| Crystal | Symmetry | Case | Theory | Remark | Isotropic hyperfine coupling constant of ⁶⁷Zn [MHz] | ⁶⁷Zn dipolar hyperfine coupling T (A∥ = a$_{iso}$ + 2T) [MHz] |
|---|---|---|---|---|---|---|
| indium gallium zinc oxide (InGaZnO$_{4}$) | P2/m, monoclinic | Re-on-Ga substitution (ReGa), Ga and Zn ordered in rows, charge +1, spin 3/2, about C1 symmetry, nucleus: Zn with 4 O at 1.95 to 1.98 Å, 3.52 Å from the atom with the most spin | PBEsol on HSE06 geometries | the isotropic part lacks core polarization | 15.4 | 0.53 |